Simulation summary

When YScSi [I4/mmm] is calculated with HSE06, the computed VBM–CBM gap is 0.00 eV.
When the orthorhombic Zr₄HfCN₄(010) surface [Imm2] (9.1 Å slab) is calculated with r2SCAN, the computed VBM–CBM gap is 0.00 eV.
We ran HSE06 on the monoclinic Ge₃Se₄(110) surface [C2/m] (14.3 Å slab) and found that its computed VBM–CBM gap is 0.00 eV.
We ran r2SCAN+SOC on the cubic Zn₂ZrSc(110) surface [Fm3̄m] (7.0 Å slab) and found that its computed VBM–CBM gap is 0.00 eV.
When the monoclinic BaCs₂I₄(010) surface [C2/m] (7.6 Å slab) is calculated with HSE06, the computed VBM–CBM gap is 4.04 eV.
We ran HSE06 on the orthorhombic AlGaNAs(100) surface [Pmn2₁] (5.2 Å slab) and found that its computed VBM–CBM gap is 1.60 eV.
When the cubic SnRu(110) surface [Pm3̄m] (18.1 Å slab) is calculated with HSE06, the computed VBM–CBM gap is 0.00 eV.
When tetragonal RuNiBaGe₂ [I4̄m2] is calculated with HSE03, the computed VBM–CBM gap is 0.00 eV.
We ran HSEsol on monoclinic SrTeSe [Cc] and found that its computed VBM–CBM gap is 1.09 eV.
We ran PBEsol on monoclinic Ga₂Zn₄Sc [P2/m] and found that its computed VBM–CBM gap is 0.00 eV.
We ran HSE06 on rhombohedral Zr₈C₄N [R3̄m] and found that its computed VBM–CBM gap is 0.00 eV.
We ran HSE06 on orthorhombic Al₂GeO₅ [Cmcm] and found that its computed VBM–CBM gap is 6.00 eV.
We ran HSE06 on the tetragonal AlCu₂Ag(110) surface [P4mm] (4.3 Å slab) and found that its computed VBM–CBM gap is 0.00 eV.
We ran HSE06 on a (112̄0) slab of NiPtO₂ (slab thickness of about 7 Å, indexed in the ordered cell, Ni atoms nearest the surface replaced with Cr) and found that its computed VBM–CBM gap is 0.00 eV.
We ran HSE06 on the hexagonal Bi₂Ti₆P(101̄0) surface [P6̄2m] (12.5 Å slab) and found that its computed VBM–CBM gap is 0.00 eV.
We ran HSE06 on the (001) surface of MnTiO3 [Pnma] (10.2 Å film) (remark: not the ground state; doubtful: the cells may differ in a second way, such as a distortion that only some of them made, so their differences needn't come from the stated change) and found that its computed VBM–CBM gap is 3.15 eV.
When the tetragonal TaY₄N₅(110) surface [I4] (21.1 Å slab) is calculated with HSE06, the computed VBM–CBM gap is 0.00 eV.
When the (101) surface of Ba4AsP [P4/mmm] (13.2 Å film) is calculated with r2SCAN, the computed VBM–CBM gap is 0.00 eV.
We ran LDA on the orthorhombic ZrCuTlSe₃(110) surface [Cmcm] (7.4 Å slab) and found that its computed VBM–CBM gap is 1.16 eV.
When the Heusler AlCu₂Ti(110) surface (4.2 Å slab) is calculated with PBEsol, the computed VBM–CBM gap is 0.00 eV.
We ran r2SCAN+SOC on the (110) surface of MgScAu2 [Fm-3m] (9.3 Å film) and found that its computed VBM–CBM gap is 0.00 eV.
We ran HSE06 on Y3Ga2Ge2 [C2/m] and found that its computed VBM–CBM gap is 0.00 eV.
We ran BLYP on the (100) surface of LaFeCN [P4/nmm] (3.6 Å film) and found that its computed VBM–CBM gap is 0.00 eV.
When a (010) slab of ZnHg₃S₄ (slab thickness of about 8 Å, indexed in the ordered cell, S atoms nearest the surface replaced with Te) is calculated with PBEsol, the computed VBM–CBM gap is 0.86 eV.
When the tetragonal Hg₅SeTe₄(100) surface [I4̄] (20.3 Å slab) is calculated with HSE06, the computed VBM–CBM gap is 0.93 eV.
When orthorhombic SnGeO₄ [Pmmm] is calculated with HSE03, the computed VBM–CBM gap is 2.56 eV.
When orthorhombic BiPTe [Pnma] is calculated with LDA, the computed VBM–CBM gap is 0.00 eV.
We ran r2SCAN+SOC on the rhombohedral WV₄(0001) surface [R3̄m] (13.0 Å slab) and found that its computed VBM–CBM gap is 0.00 eV.
When the (110) surface of MgYScAl [F-43m] (5.0 Å film) is calculated with LDA, the computed VBM–CBM gap is 0.00 eV.
We ran PBEsol on Li2HgBr4 [I-4] and found that its computed VBM–CBM gap is 2.42 eV.
When the (100) surface of MgPtGa3 [I4mm] (7.6 Å film) is calculated with HSE06, the computed VBM–CBM gap is 0.00 eV.
We ran HISS on tetragonal Sr₆Sb₃O₂ [I4/mmm] and found that its computed VBM–CBM gap is 0.00 eV.